Computed values

1. the reaction Ta(NH3)Cl3* → Ta(NH3)Cl2* + Cl* on N-terminated ε-TaN(10-11): harmonic transition-state theory on optB88-vdW//rev-vdW-DF2 (remark: the same calculation in rev-vdW-DF2 missed its lab check on barriers) log10 of the forward rate constant in s⁻¹ (200 °C) 9.9, log10 of the forward rate constant in s⁻¹ (300 °C) 10.3, log10 of the forward rate constant in s⁻¹ (400 °C) 10.6, log10 of the backward rate constant in s⁻¹ (300 °C, per site at unit coverages) 5.9
2. elementary step CH3CH2CH3* + * → CH3CH2CH2* + H* on W(110): harmonic transition-state theory on optB88-vdW//rev-vdW-DF2 (remark: the same calculation in rev-vdW-DF2 missed its lab check on barriers) log10 of the forward rate constant in s⁻¹ (200 °C) 5.4, log10 of the forward rate constant in s⁻¹ (300 °C) 6.5, log10 of the forward rate constant in s⁻¹ (400 °C) 7.4, log10 of the backward rate constant in s⁻¹ (300 °C, per site at unit coverages) 2.0, log10 of the reaction probability per collision from the gas (300 °C) -5.0
3. cleavage of CH2CC* into CH2* and C2* on MnP-type RhSi(011) terminated by Si (axis convention b < a < c): harmonic transition-state theory on rev-vdW-DF2 (remark: this method missed its lab check on barriers) log10 of the forward rate constant in s⁻¹ (200 °C) 0.4, log10 of the forward rate constant in s⁻¹ (300 °C) 2.6, log10 of the forward rate constant in s⁻¹ (400 °C) 4.3, log10 of the backward rate constant in s⁻¹ (300 °C, per site at unit coverages) 8.1
4. the reaction SiCl* → Cl* + Si* on Rh(111): harmonic transition-state theory on optB88-vdW//rev-vdW-DF2 (remark: the same calculation in rev-vdW-DF2 missed its lab check on barriers) log10 of the forward rate constant in s⁻¹ (200 °C) 4.6, log10 of the forward rate constant in s⁻¹ (300 °C) 6.0, log10 of the forward rate constant in s⁻¹ (400 °C) 7.0, log10 of the backward rate constant in s⁻¹ (300 °C, per site at unit coverages) 7.4
5. *CH3I → *CH3 + *I on TaSi2(10-12) (Si-terminated): harmonic transition-state theory on RPBE//rev-vdW-DF2 log10 of the forward rate constant in s⁻¹ (200 °C) 5.1, log10 of the forward rate constant in s⁻¹ (300 °C) 6.4, log10 of the forward rate constant in s⁻¹ (400 °C) 7.4, log10 of the reaction probability per collision from the gas (300 °C) -9.4
6. formation of Ir(CH3C(O)CC(CH3)O)(acac)* and OH* from Ir(acac)2* and O* on Ir(111), acac: acetylacetonate: harmonic transition-state theory on rev-vdW-DF2 (remark: this method missed its lab check on barriers; the barrier may be too low, as DFT didn't follow the whole path) log10 of the forward rate constant in s⁻¹ (200 °C, per site at unit coverages) -2.0, log10 of the forward rate constant in s⁻¹ (300 °C, per site at unit coverages) 0.4, log10 of the forward rate constant in s⁻¹ (400 °C, per site at unit coverages) 2.1, log10 of the backward rate constant in s⁻¹ (300 °C, per site at unit coverages) -4.4
7. elementary step MoBr2* + * → MoBr* + Br* on Mo(321): harmonic transition-state theory on RPBE//rev-vdW-DF2 log10 of the forward rate constant in s⁻¹ (200 °C) 11.9, log10 of the forward rate constant in s⁻¹ (300 °C) 12.0, log10 of the forward rate constant in s⁻¹ (400 °C) 12.0, log10 of the backward rate constant in s⁻¹ (300 °C, per site at unit coverages) 8.2
8. N,N'-dimethylacetamidinate (Me-amd) dissociation Al(Me-amd)Cl2* → AlCl2* + Me-amd* on Al/Ir-terminated IrAl(110), Me-amd: N,N'-dimethylacetamidinate: harmonic transition-state theory on r2SCAN+rVV10//rev-vdW-DF2 (remark: the same calculation in rev-vdW-DF2 missed its lab check on barriers) log10 of the forward rate constant in s⁻¹ (200 °C) 11.3, log10 of the forward rate constant in s⁻¹ (300 °C) 11.7, log10 of the forward rate constant in s⁻¹ (400 °C) 11.9, log10 of the reaction probability per collision from the gas (300 °C) 0.0
9. the reaction CH3F* → CH3* + F* on Si-terminated IrSi(011) (axes b < a < c): harmonic transition-state theory on rev-vdW-DF2 (remark: this method missed its lab check on barriers; a structure isn't fully relaxed) log10 of the forward rate constant in s⁻¹ (200 °C) 8.5, log10 of the forward rate constant in s⁻¹ (300 °C) 9.2, log10 of the forward rate constant in s⁻¹ (400 °C) 9.7, log10 of the backward rate constant in s⁻¹ (300 °C, per site at unit coverages) -13.3, log10 of the reaction probability per collision from the gas (300 °C) -2.8
10. reaction C6H6* → cyclo[CCHCHCHCHCH]* + H* on Ru/Si-terminated CsCl-type RuSi(110): harmonic transition-state theory on r2SCAN+rVV10//rev-vdW-DF2 (remark: the same calculation in rev-vdW-DF2 missed its lab check on barriers; the barrier may be too low, as DFT didn't follow the whole path) log10 of the forward rate constant in s⁻¹ (200 °C) 2.6, log10 of the forward rate constant in s⁻¹ (300 °C) 4.6, log10 of the forward rate constant in s⁻¹ (400 °C) 6.0, log10 of the backward rate constant in s⁻¹ (300 °C, per site at unit coverages) 5.7, log10 of the reaction probability per collision from the gas (300 °C) -5.3
11. the reaction CH3C(CH3)OH* → CH3C(CH2)OH* + H* on Co(0001): harmonic transition-state theory on RPBE//rev-vdW-DF2 log10 of the forward rate constant in s⁻¹ (200 °C) 8.4, log10 of the forward rate constant in s⁻¹ (300 °C) 9.2, log10 of the forward rate constant in s⁻¹ (400 °C) 9.7, log10 of the backward rate constant in s⁻¹ (300 °C, per site at unit coverages) 5.3
12. the reaction Ru(dmpd)2* + O* → Ru(dmpd)* + CH3C(CH2)CHC(CH3)CH2O* on Ru(0001), dmpd: 2,4-dimethylpentadienyl: harmonic transition-state theory on r2SCAN+rVV10//rev-vdW-DF2 (remark: the same calculation in rev-vdW-DF2 missed its lab check on barriers; only an estimate, as no saddle converged) log10 of the forward rate constant in s⁻¹ (200 °C, per site at unit coverages) 5.7, log10 of the forward rate constant in s⁻¹ (300 °C, per site at unit coverages) 7.2, log10 of the forward rate constant in s⁻¹ (400 °C, per site at unit coverages) 8.3, log10 of the backward rate constant in s⁻¹ (300 °C, per site at unit coverages) -14.6
13. reaction Ti(N(CH3)2)* → Ti(CH3NCH2)* + H* on N/Ti-terminated TiN(100): harmonic transition-state theory on r2SCAN+rVV10//rev-vdW-DF2 (remark: the same calculation in rev-vdW-DF2 missed its lab check on barriers; the barrier may be too low, as DFT didn't follow the whole path) log10 of the forward rate constant in s⁻¹ (200 °C) 7.5, log10 of the forward rate constant in s⁻¹ (300 °C) 8.4, log10 of the forward rate constant in s⁻¹ (400 °C) 9.1
14. reaction HiPr-amd* → iPr-amd* + H* on Co/Si-terminated CoSi2(110), HiPr-amd: N,N'-diisopropylacetamidine, iPr-amd: N,N'-diisopropylacetamidinate: harmonic transition-state theory on RPBE//rev-vdW-DF2 (remark: the reactant is unbound in this method, so this means little) log10 of the forward rate constant in s⁻¹ (200 °C) 9.2, log10 of the forward rate constant in s⁻¹ (300 °C) 10.0, log10 of the forward rate constant in s⁻¹ (400 °C) 10.5
15. TiF4(ad) + Al(N(CH3)2)3(ad) → TiF3(ad) + Al(N(CH3)2)3F(ad) on Al3Ti(110) (Al-terminated): harmonic transition-state theory on RPBE//rev-vdW-DF2 (remark: only an estimate, as no saddle converged) log10 of the forward rate constant in s⁻¹ (200 °C, per site at unit coverages) -1.2, log10 of the forward rate constant in s⁻¹ (300 °C, per site at unit coverages) 1.3, log10 of the forward rate constant in s⁻¹ (400 °C, per site at unit coverages) 3.2, log10 of the backward rate constant in s⁻¹ (300 °C, per site at unit coverages) 9.9
16. the reaction SiH2CH3* → CH3* + SiH2* on Sc/Si-terminated ScSi(010) (axes c < a < b): harmonic transition-state theory on rev-vdW-DF2 (remark: this method missed its lab check on barriers; the program warned about an electronic state) log10 of the forward rate constant in s⁻¹ (200 °C) 5.4, log10 of the forward rate constant in s⁻¹ (300 °C) 6.5, log10 of the forward rate constant in s⁻¹ (400 °C) 7.3, log10 of the backward rate constant in s⁻¹ (300 °C, per site at unit coverages) 5.9
17. the reaction Cu(acac)2* → Cu(acac)* + acac* on Al-terminated θ-CuAl2(001) precovered with 1.1 acac per nm², 1.83 nm² cell, acac: acetylacetonate: harmonic transition-state theory on optB88-vdW//rev-vdW-DF2 (remark: the same calculation in rev-vdW-DF2 missed its lab check on clean surfaces' barriers; it may split as it lands; the barrier may be far too high, as the path may not begin at the reactant's lowest pose; the surface itself rearranges; may be too fast, as any rise to the separated fragments isn't counted) log10 of the forward rate constant in s⁻¹ (200 °C) -0.6, log10 of the forward rate constant in s⁻¹ (300 °C) 1.8, log10 of the forward rate constant in s⁻¹ (400 °C) 3.4
18. the reaction cyclo[CCCHCHCH]* → CCHCHCHC* on Si/Ti-terminated C54-TiSi2(131) (axes a < b < c): harmonic transition-state theory on rev-vdW-DF2 (remark: this method missed its lab check on barriers) log10 of the forward rate constant in s⁻¹ (200 °C) -2.8, log10 of the forward rate constant in s⁻¹ (300 °C) 0.1, log10 of the forward rate constant in s⁻¹ (400 °C) 2.1, log10 of the backward rate constant in s⁻¹ (300 °C) 3.8
19. reaction C2H2* → 2 CH* on Ni/Si-terminated NiSi(010) (axes b < a < c): harmonic transition-state theory on RPBE//rev-vdW-DF2 (remark: the barrier may be too low, as DFT didn't follow the whole path) log10 of the forward rate constant in s⁻¹ (200 °C) 0.9, log10 of the forward rate constant in s⁻¹ (300 °C) 3.0, log10 of the forward rate constant in s⁻¹ (400 °C) 4.5, log10 of the backward rate constant in s⁻¹ (300 °C, per site at unit coverages) 2.8, log10 of the reaction probability per collision from the gas (300 °C) 0.0
20. breakup of surface-bound CCC into adsorbed C2 and a C adatom on the Si-terminated (011) face of PtSi (unit cell edges b < a < c): harmonic transition-state theory on rev-vdW-DF2 (remark: this method missed its lab check on barriers; the surface itself rearranges; the barrier may be too low, as DFT didn't follow the whole path) log10 of the forward rate constant in s⁻¹ (200 °C) -14.4, log10 of the forward rate constant in s⁻¹ (300 °C) -9.5, log10 of the forward rate constant in s⁻¹ (400 °C) -6.0
21. the reaction PH2* → PH* + H* on Al/Co-terminated CoAl(110): harmonic transition-state theory on r2SCAN+rVV10//rev-vdW-DF2 (remark: the same calculation in rev-vdW-DF2 missed its lab check on barriers; the slab's lower magnetic state isn't used) log10 of the forward rate constant in s⁻¹ (200 °C) 10.7, log10 of the forward rate constant in s⁻¹ (300 °C) 11.2, log10 of the forward rate constant in s⁻¹ (400 °C) 11.5, log10 of the backward rate constant in s⁻¹ (300 °C, per site at unit coverages) 6.5
22. reaction Mo(N(CH3)2)4(NH)* → Mo(N(CH3)2)3(NH)* + N(CH3)2* on Mo/N-terminated β-Mo2N(001): harmonic transition-state theory on RPBE//rev-vdW-DF2 log10 of the forward rate constant in s⁻¹ (200 °C) 11.3, log10 of the forward rate constant in s⁻¹ (300 °C) 11.6, log10 of the forward rate constant in s⁻¹ (400 °C) 11.8, log10 of the backward rate constant in s⁻¹ (300 °C, per site at unit coverages) -1.3
23. reaction Ru(tmm)(CO)2* → Ru(CO)2* + tmm* on Al-terminated RuAl(100), tmm: trimethylenemethane: harmonic transition-state theory on r2SCAN+rVV10//rev-vdW-DF2 (remark: the same calculation in rev-vdW-DF2 missed its lab check on barriers; a bond is so stretched that an adsorbate may be little more than its pieces) log10 of the forward rate constant in s⁻¹ (200 °C) 9.7, log10 of the forward rate constant in s⁻¹ (300 °C) 10.4, log10 of the forward rate constant in s⁻¹ (400 °C) 10.8
24. reaction iPr-amd* → CH3CH(CH2)NC(CH3)NCH(CH3)CH3* + H* on Al/Ni-terminated NiAl(110), iPr-amd: N,N'-diisopropylacetamidinate: harmonic transition-state theory on rev-vdW-DF2 (remark: this method missed its lab check on barriers) log10 of the forward rate constant in s⁻¹ (200 °C) 1.0, log10 of the forward rate constant in s⁻¹ (300 °C) 3.0, log10 of the forward rate constant in s⁻¹ (400 °C) 4.4, log10 of the backward rate constant in s⁻¹ (300 °C, per site at unit coverages) 6.0
25. bond scission in CH3CH2CH2CH* yielding CH3CH2CH2C* + H* on Si-terminated TiSi(210) (axes chosen so that b < c < a): harmonic transition-state theory on rev-vdW-DF2 (remark: this method missed its lab check on barriers) log10 of the forward rate constant in s⁻¹ (200 °C) 4.8, log10 of the forward rate constant in s⁻¹ (300 °C) 6.3, log10 of the forward rate constant in s⁻¹ (400 °C) 7.4, log10 of the backward rate constant in s⁻¹ (300 °C, per site at unit coverages) 8.9
26. reaction ScCp2* → Sc(Cp)* + (Cp)* on Al/Sc-terminated Al3Sc(111): harmonic transition-state theory on rev-vdW-DF2 (remark: this method missed its lab check on barriers) log10 of the forward rate constant in s⁻¹ (200 °C) 6.9, log10 of the forward rate constant in s⁻¹ (300 °C) 8.0, log10 of the forward rate constant in s⁻¹ (400 °C) 8.7, log10 of the backward rate constant in s⁻¹ (300 °C, per site at unit coverages) 6.8
27. *AlHBr2 → *AlHBr + *Br on Al3Ta(110) (Al-terminated): harmonic transition-state theory on r2SCAN+rVV10//rev-vdW-DF2 (remark: the same calculation in rev-vdW-DF2 missed its lab check on barriers) log10 of the forward rate constant in s⁻¹ (200 °C) 4.8, log10 of the forward rate constant in s⁻¹ (300 °C) 6.1, log10 of the forward rate constant in s⁻¹ (400 °C) 7.1, log10 of the backward rate constant in s⁻¹ (300 °C, per site at unit coverages) 11.1, log10 of the reaction probability per collision from the gas (300 °C) 0.0
28. the reaction H2O* + I* → HI* + OH* on Si-terminated tetragonal WSi2(112): harmonic transition-state theory on optB88-vdW//rev-vdW-DF2 (remark: the same calculation in rev-vdW-DF2 missed its lab check on barriers; a lower minimum lies just before the saddle) log10 of the forward rate constant in s⁻¹ (200 °C, per site at unit coverages) 11.0, log10 of the forward rate constant in s⁻¹ (300 °C, per site at unit coverages) 11.1, log10 of the forward rate constant in s⁻¹ (400 °C, per site at unit coverages) 11.3
29. elementary step CH2* + * → CH* + H* on Ni(111): harmonic transition-state theory on r2SCAN+rVV10//rev-vdW-DF2 (remark: the same calculation in rev-vdW-DF2 missed its lab check on barriers) log10 of the forward rate constant in s⁻¹ (200 °C) 10.0, log10 of the forward rate constant in s⁻¹ (300 °C) 10.6, log10 of the forward rate constant in s⁻¹ (400 °C) 11.0, log10 of the backward rate constant in s⁻¹ (300 °C, per site at unit coverages) 7.9
30. scission of surface-bound CH3NCH into surface-bound CH3N and CH on the Al/Rh termination of RhAl(110): harmonic transition-state theory on rev-vdW-DF2 (remark: this method missed its lab check on barriers) log10 of the forward rate constant in s⁻¹ (200 °C) -2.5, log10 of the forward rate constant in s⁻¹ (300 °C) 0.2, log10 of the forward rate constant in s⁻¹ (400 °C) 2.1, log10 of the backward rate constant in s⁻¹ (300 °C, per site at unit coverages) 3.7